DFT results

With r²SCAN+rVV10, we obtain for the band of the Si-O stretch of O bonded to Si and three Ti (mixed with the symmetric Ti-O stretch of O bonded to Si and three Ti; one mode per cell) at the reacting site after the step O-H* + SiMe3(NMe2) → O-SiMe3* + HNMe2 on TiN(111) with a full layer of O on the sites of the next N layer and H on one O in three (0.9 nm² cell) (remark: an idealized termination; the product may have lower forms) a mean length of the stretching bonds of 1.719 Å, a Cartesian force constant between the bond's two atoms (along the bond) of 13.4 eV/Å² and a share of the named motion in the band of 65 %.
Calculations on the Bi(Ge)-P(Ge) complex in germanium-I (net spin 1 μB at charge +1 and 0 μB at charge 0) with DFT (r2SCAN) (remark: one charge is never the lowest (negative U); it has rearranged away from the named sites; from an extrapolated curve; such values missed their lab check) yield a relaxation energy (charge +1, from the geometry of charge 0) of 0.56 eV and a relaxation energy (charge 0, from the geometry of charge +1) of 0.32 eV.
Calculations on an ordered monolayer of the sulfonic acid C4H10O3S (R-SO3H → RSO3* + ½ H2, R = butyl) on (111) face of bare gold (3.92 molecules per nm², 2 per cell) with BEEF-vdW on rev-vdW-DF2 geometries (remark: this kind of calculation missed its lab check; such changes were mostly too negative; without the herringbone reconstruction) yield a change in work function on coating of -0.06 eV.
With HISS, we obtain for the Al(Ga)-V(O) complex in beta-gallium sesquioxide (on the Ga site with 6 O neighbours at a mean 2.00 Å and the O site with 4 Ga neighbours at a mean 2.01 Å, net spin 0 μB at charge +2 and 1 μB at charge +1, in a metastable form at charge +1) (remark: one charge is never the lowest (negative U); it has rearranged away from the named sites; the pair isn't bound at some charges; such values missed their lab check) a vertical photoionization energy (electron release from charge +1) of 1.94 eV.
Calculations on the reaction SiH4(g) → SiH3* + H* (dissociative adsorption; SiH3 goes to the P atom and H to the In atom) at two bonded surface atoms (bare In and bare P) on clean cation-polar (A) InP(111)-2×2 surface (1.80 nm² cell) with r²SCAN+rVV10 yield a length of the new Si-P bond in the product of 2.25 Å and a length of the new H-In bond in the product of 1.74 Å.
With LAK with a full core hole on r²SCAN geometries, we obtain for an O atom (neighbours Zn at 1.97 Å (which has 4 O), In at 2.07 Å (5 O), Zn at 2.07 Å (4 O), In at 2.20 Å (5 O)) in a-InGaZnO4 obtained at a quenching rate of 270 K ps⁻¹ (defect-free, quenched sample 5, 1 eV broadening, energy scale calibrated to ZnO's measured peak) (remark: such values missed their lab check; a learned potential made the glass) an onset of the O K-edge absorption (where the cross-section reaches 0.25 Mb) of 531.83 eV, a centroid of the O K-edge absorption (over 528 to 548 eV) of 538.34 eV, a peak energy of the O K-edge absorption (1st of 3 peaks) of 533.5 eV, a peak energy of the O K-edge absorption (2nd of 3 peaks) of 536.4 eV and a peak energy of the O K-edge absorption (3rd of 3 peaks) of 543.6 eV.
Calculations on the reaction Hf-N + H2 → Hf-H + H-N of one molecule with one Hf-N bond in Hf2Si2O5N2 (amorphous) (at one 2.05 Å bond picked for a low product, with the attacked Hf bonded to 3 N and 3 O, and the leaving N to 1 Si and 2 Hf at angles of 116° and 130° to the bond) with PBE0-D3(BJ) on r²SCAN+rVV10 geometries (remark: a learned potential made the glass) yield a theoretical gap of the cell at Γ (before the molecule comes) of 4.96 eV and a theoretical gap of the cell at Γ (with the molecule beside it, before it reacts) of 4.91 eV.
With hybrid DFT (HSE06), we obtain for polar orthorhombic Hf0.25Zr0.75O2 (space group 29) with cation-site Mg at 6.25% and compensating O vacancies on 3.12% of the O sublattice (stress-free, one quasi-random Zr23Hf7Mg2O62 cell, single domain, axis 1 the long one and 3 along the polarization as counted from fluorite) (remark: not checked against measurements) a piezoelectric constant e33 of -0.66 C/m², a piezoelectric constant e31 of -0.98 C/m², a piezoelectric constant e32 of -1.14 C/m², a piezoelectric constant e15 of -0.07 C/m² and a piezoelectric constant e24 of 0.61 C/m².
Calculations on the Cd(Si) defect in zirconium disilicide [Cmcm, no. 63] (the lowest of the inequivalent sites) with DFT (r2SCAN) yield a Bader charge of Cd of -0.22 e, a magnetic moment of Cd of 0 μB, a relaxation volume of 6.5 Å³, a shortest Cd-Si distance of 2.67 Å and a shortest Cd-Zr distance of 2.92 Å.
Calculations on F on O's site next to a vacancy of Hf in HfSiO4 [I41/amd] (charge 0, spin 1/2, about C1 symmetry, nucleus: Si with 4 O at 1.60 to 1.69 Å, 1.69 Å from the atom with the most spin) with PBEsol on HSE06 geometries (remark: this charge is never the stable one; the isotropic part lacks core polarization) yield an isotropic ²⁹Si hyperfine coupling a of 28.3 MHz and an axial ²⁹Si hyperfine coupling b (A∥ = a + 2b) of -0.68 MHz.
Calculations on Al-N bond breaking by HF(aq) in AlN modeled as an Al(OH)2(H2O)-NH2 cluster (3 further explicit waters, etchant at 1 mol/L, a path on which the metal first binds the new group) with ωB97M-V/SMD//B3LYP-D4 (remark: this method missed its lab check; the change with temperature is unreliable; the metal has fewer neighbors than in many solids, so may react far more easily than its film; the metal may hold too few waters; ωB97M-V's barriers on metals are below measured ones) yield a Gibbs energy barrier at 80 °C (largest rise from the reactants or any minimum reached first) of 35.3 kJ/mol and a log10 of the Eyring rate per bond in s⁻¹ (80 °C, 1 mol/L of etchant) of 7.6.
Calculations on Be/Sn co-substituted wurtzite GaN with cation-site fractions of 12.5% Be and 12.5% Sn (stress-free, one quasi-random Ga36Be6Sn6N48 cell, uniform polarization reversal through the layered hexagonal structure) with DFT-LDA (remark: not checked against measurements) yield a switching barrier of 412.2 meV per formula unit, an energy of the reversed state relative to the start, with the dopants left in place of 0.0 meV per formula unit and a spontaneous polarization (half the charge switched along c) of 135.9 μC/cm².
With DFT (r2SCAN), we obtain for a Ga atom (bonded to 5 O; 3.53 Å from the defect) at interstitial H (charge -1; as a hydroxyl; nearest metals Ga at 2.3 Å, Zn at 2.5 Å, In at 2.6 Å, In at 2.8 Å and Zn at 2.8 Å) in amorphous In-Ga-Zn-O (In:Ga:Zn = 3:1:2) (remark: not checked against measurements; a learned potential made the glass; it may ionize in a larger cell; metals trap two of the electrons, and in HSE06 such forms are almost never as stable as charge +1; without the cell's charged background, about 0.2 eV higher per unit of positive charge; with the core hole its sign may differ) an initial-state Ga 1s binding-energy shift (relative to its element's mean in the defect-free film) of 0.14 eV and an initial-state Ga 1s binding-energy shift (relative to the same atom without the defect) of 0.06 eV.
Calculations on the Ti(Zn) defect in cubic zinc monosulfide (net spin 0 μB at charge +2 and 1 μB at charge +1) with HISS + one-dimensional multiphonon theory with HSE06 coupling (remark: other routes probably dominate; such values missed their lab check badly, and real capture can be far faster) yield a direct multiphonon capture cross-section at 300 K (hole capture at charge +1) of 2e-22 cm².
With hybrid DFT (HSE06), we obtain for the Ta(Ge) defect in ordered GeSe0.75S0.25 [P-1, no. 2] (an ordered alloy, on the 2i site with 1 S + 2 Se neighbours at a mean 2.53 Å) a distance from the Ta atom to its nearest neighbour, S (charge 0) of 2.50 Å, a displacement of the Ta atom from the lattice site (charge 0) of 0.78 Å, a distance from the Ta atom to its nearest neighbour, S (charge -1) of 2.48 Å, a displacement of the Ta atom from the lattice site (charge -1) of 0.78 Å, a distance from the Ta atom to its nearest neighbour, S (charge -2) of 2.48 Å and a displacement of the Ta atom from the lattice site (charge -2) of 0.82 Å.
With DFT (PBEsol), we obtain for the band of the rock of CH3 bonded to C (mixed with the bend of CH bonded to two C and three Mo; bend of CH bonded to two C, Mo and Pt; one mode per cell) at the reacting site after the step Pt(MeCp)Me3 → Pt(MeCp)Me2* + Me* on bare Mo(110) (1.1 nm² cell) (remark: not checked against measurements; other bonds also changed, which the equation doesn't show; the product may have lower forms) an infrared intensity (per cell, field normal to the surface) of 0.1 km/mol.